Calculated properties

We ran HSEsol on K24Bi7AuCl48 [P-1] and found that its computed SOC-corrected band gap is 2.09 eV, its mass density is 2.86 g/cm^3 and its energy relative to the most stable decomposition products is 14 meV atom⁻¹.

We ran r²SCAN+U on the vanadium tungsten oxide VWO5 [P-1] and found that its computed SOC-corrected band gap is 1.57 eV.